Within DFT-HSE06, FrLiCmO3 (space group Cmcm) is found to have a calculated band gap of 0.42 eV.
NaPuC2O6 (space group Pmc21, No. 26) was studied in DFT-r2SCAN, where its effective density of valence states at 300 K equals 8.1e+20 per cm³, its distance to the next valence band of its spin equals 0.00 eV and its distance to the valence top of the other spin equals 0.21 eV.
La3MgTi4O12 (space group P1) was studied in DFT-HSE06, where its sizes of the largest moments within atomic spheres (Ti) equals 0.63 μB.
ZnFrBP2O8 (space group P-1, No. 2) was studied in DFT-r2SCAN, where its energy above hull equals 0.0 meV/atom, its density equals 4.23 g/cm³ and its formation energy with spin-orbit coupling equals -2.410 eV/atom.
Within DFT-r2SCAN, Ca2PtSi2 (space group C2/m) is found to have a width of hyperbolic range of 0.00 eV and a mean interband ε2 from 800 to 2500 nm of 29.
Al9Pd3Sc2 (space group C2/c, No. 15) was studied in DFT-r2SCAN, where its electrons per atom (filled shells, Sc 3d) equals 2.1, its band centre from the Fermi level (filled shells, Sc 3d) equals -2.18 eV, its electrons per atom (filled shells, Pd 4d) equals 9.3, its band centre from the Fermi level (filled shells, Pd 4d) equals -5.10 eV, its electrons per atom (filled shells, Al 3p) equals 2.2 and its band centre from the Fermi level (filled shells, Al 3p) equals -4.29 eV.
Within r2SCAN+rVV10, VTa2Te6 (space group C2/m, No. 12) is found to have a calculated band gap with spin-orbit coupling of 0.00 eV.
Within DFT-r2SCAN, CaSn (space group Cmcm) is found to have a wavelength (dip in reflectance) of 410 nm and a reflectance (dip in reflectance) of 44 %.